At the MACE-MPA-0 (machine-learned potential) level, tetragonal LaFePtGa2 (#119) shows a formation energy per atom of -0.60 eV atom⁻¹.